Simulation summary

monoclinic C13H18N2O5 (P21, #4) by r2SCAN+rVV10 => electron effective mass for density of states calculations 9.1 m0, Nc at 300 K 6.9e+20 cm⁻³, energy difference between the first and second conduction bands 0.00 eV, hole DOS effective mass 20 m0, effective DOS Nv (T = 300 K) 2.3e+21 cm⁻³, energy separation ΔE to the next valence band 0.00 eV
rhombohedral CsNaV2Cl8 (R-3, #148) by r2SCAN+U+rVV10 => effective DOS Nv (T = 300 K) 9.5e+20 cm⁻³, separation of the two highest valence bands in the VBM spin channel 0.00 eV, energy offset to the valence-band maximum of the other spin channel 1.67 eV